DFT results

Formula & Space group & Theory & Result \\
\hline
orthorhombic MgSiN2 & Pna21 & r2SCAN & elastic compliance S$_{11}$ at 0 K 3.90 1/TPa; elastic compliance S$_{22}$ at 0 K 4.37 1/TPa; elastic compliance S$_{33}$ at 0 K 3.42 1/TPa; elastic compliance S$_{12}$ at 0 K -1.70 1/TPa; elastic compliance S$_{13}$ at 0 K -0.27 1/TPa; elastic compliance S$_{23}$ at 0 K -1.10 1/TPa \\
BaNb$_{7}$O$_{9}$ & P4/mmm & r2SCAN & combined compliance S11 + S12 (0 K) 1.96 1/TPa; elastic compliance S$_{13}$ at 0 K -0.57 1/TPa; elastic compliance S$_{33}$ at 0 K 3.16 1/TPa \\